First-principles data

crystal  space group  method  theoretical band gap [eV]
Au7Ag2  P-31m  DFT-PBEsol  0.0
Pt3AuSb8  R-3  DFT-HSE06  0.0